Simulation summary

r²SCAN with a full core hole gives an O atom (neighbours Ga at 1.85 Å (which has 4 O), Zn at 1.99 Å (4 O), Zn at 2.00 Å (4 O), In at 2.44 Å (5 O); 1.94 Å from the defect) at an O vacancy (charge +2; the missing O was bonded to 1 In and 2 Zn; nearest metals Zn at 2.0 Å, In at 2.2 Å, Zn at 2.4 Å, Ga at 2.7 Å and Ga at 2.7 Å) in amorphous-phase InGaZnO₄ (broadened by 1 eV, energy scale aligned to the experimental peak of ZnO) (remark: such values missed their lab check; a learned potential made the glass) an oxygen K-edge photoabsorption onset (defined by σ reaching 0.25 Mb) of 532.22 eV, a center of gravity of the O K-edge absorption from 528 to 548 eV of 538.43 eV, an E_peak (O K-edge XAS, peak 1 of 2) of 535.0 eV and an energy position of oxygen K-edge XANES peak 2 of 2 of 541.0 eV.